First-principles data

GGA-PBEsol predicts that a (101) thin film of Co2PtNi2Al5 intermetallic (≈8-Å-thick layer, indices in the ordered crystal's lattice basis) has a unit-cell parameter a of 2.814 Å, a b-axis length of 15.48 Å, an average nearest-neighbour interatomic distance of 2.434 Å and a distance between the outermost atomic planes of 8.026 Å.
r²SCAN predicts that the (101) surface of Au4Al (space group I4/m) (11.6 Å film) has an electronic density of states near the Fermi level (within about 0.2 eV) of 0.290 states/eV per atom.
r²SCAN gives the point defect Ga_Y⁰ in YGa3 intermetallic (space group Pm-3m) (32-atom supercell) an average outward displacement of the defect's nearest neighbors of -0.092 Å and a largest displacement of a host atom of 0.092 Å.
Measurements on bulk TiSi2 (face-centred orthorhombic, Fddd) find a band gap of 0 eV (a metal, no gap). HSE gives the (110) surface of C54 TiSi2 (space group Fddd) (8.2 Å film) a calculated band gap of 0.00 eV.